Computed values

Calculations on tetragonal zirconium germanate (ZrGeO4) [P-4m2] with PBEsol yield a calculated VBM–CBM gap of 1.07 eV. With LDA, we obtain for InSe [I4/mcm] (on the lattice of InTe) a calculated VBM–CBM gap of 0.40 eV. Experimentally, unstrained InSe (hexagonal) has a band gap of 1.32 eV (30 K).